DFT results

[DFT (LDA)] Ca4GeTe3S2 (P1): cell volume per atom = 26.3 Å^3/atom
[PET-OMat-S (machine-learned potential)] Sn₆TeSe₃S₄ (P1): bulk modulus = 21 GPa
[HISS] YIn₆ (P4/nbm), (100) surface, slab thickness = 9.8 Å (remark: doubtful: it includes the strain energy of another functional's geometry): γ_surf = 0.76 J/m^2
[DFT-PBEsol] Ga₂Al₃N₄P (R3m), neutral N vacancy defect (site 2 of 4), 30-site supercell, all Δμ = 0 relative to the elemental phases (remark: doubtful: it relaxed to a cell whose proportions differ from the given one's by over 8%): defect formation enthalpy ΔHf = 2.80 eV
[B3PW91] Ba₂Sr₂P₂O (I4/mmm): calculated band-gap energy = 1.73 eV
[DFT (LDA)] InGaSe₂ (P3m1), neutral Se vacancy defect (site 4 of 4), 32-site supercell, all Δμ = 0 relative to the elemental phases (remark: doubtful: it includes the strain energy of another functional's geometry): defect formation enthalpy ΔHf = 2.91 eV
[mTASK] SrPd₅Bi₂ (Immm), (001) surface, slab thickness = 5.7 Å: calculated band-gap energy = 0.00 eV
[HISS] Pt₅NiGeSi₂ (I4̄m2), (100) surface, slab thickness = 3.9 Å (remark: doubtful): work function φ = 4.95 eV